First-principles data

Pd<sub>2</sub>Ta<sub>3</sub> in I4/mmm was studied in PBEsol, where its formation energy from the elements equals -0.31 eV/atom.
CuNiZrSi<sub>2</sub> in I-4m2 was studied in LDA, where its formation energy from the elements equals -0.72 eV/atom.
Within r2SCAN, In<sub>2</sub>AgAu in Pm is found to have a formation energy from the elements of -0.14 eV/atom.
Within PBEsol, WCu in P4/mmm is found to have a formation energy from the elements of 0.35 eV/atom.
Within r2SCAN, ZnMgGeO<sub>4</sub> in Cmc2<sub>1</sub> is found to have a formation energy from the elements of -2.04 eV/atom.
AsOBr in P4/nmm was studied in r2SCAN+D3(BJ), where its formation energy from the elements equals -0.79 eV/atom.
Within PET-MAD-S 1.6 (machine-learned potential), Pd<sub>2</sub>VTa in P4mm is found to have a formation energy from the elements of -0.28 eV/atom.
Within MACE-MPA-0 (machine-learned potential), Ca2AlNbO6 in Fm-3m is found to have a formation energy from the elements of -3.06 eV/atom.